Calculated properties

compound  symmetry  case  theory  remark  unpaired electrons (charge +2)  unpaired electrons (charge +1)  unpaired electrons (charge 0)
pseudowollastonite-type BaGeO3  C2/c  O vacancy, site 8f at 0.22 0.41 0.39  r2SCAN with HSE06 band edges  further charges may be stable  0.00  1  0.00